r2SCAN+rVV10 with HSE06 band edges predicts that Pm-3m RbAu(110) on P63/mmc MoS2(0001) has a VBO (RbAu relative to MoS2) of 1.53 eV and a CBO (RbAu relative to MoS2) of 0.262 eV.

r2SCAN+rVV10 gives Pnma NiGe(001) on R-3m KNdS2(10-14) (remark: this method failed a lab check: work of separation) a work per unit area to separate the interface into two free surfaces of 0.765 J/m².

r2SCAN+rVV10 gives Au(111) on ZrO2(101) (tetragonal zirconia structure) a metal–substrate distance of 2.51 Å.

r2SCAN+rVV10 predicts that rhombohedral NaYS2(10-14)/cubic BaS(100) has a work per unit area to separate the interface into two free surfaces of 0.430 J/m², a minimum distance across the interface d_min of 2.98 Å and an interface dipole barrier of 0.855 eV.

r2SCAN+rVV10 gives cubic Cu3Au(100)/monoclinic Ni3Sn4(001) a work per unit area to separate the interface into two free surfaces of 2.59 J/m², a minimum distance across the interface d_min of 2.33 Å and a contact potential difference Φ(Cu3Au) − Φ(Ni3Sn4) of 0.0907 eV.

r²SCAN gives Y6Al2N (Fm-3m) a mass density of 4.50 g/cc, a decomposition energy (negative if stable) of 76 meV/atom, a cohesive energy of the solid of 4.70 eV/atom and a density of states at the Fermi energy of 0.84 per eV per atom.

r2SCAN+rVV10 predicts that cubic CaS(100)/double perovskite Ca3WO6(001) has a work per unit area to separate the interface into two free surfaces of 1.56 J/m², a minimum distance across the interface d_min of 2.24 Å and an interface dipole barrier of 1.34 eV.

r²SCAN predicts that Ta2Ga (P42/mnm) has a net magnetization of 0.00 μ_B/atom.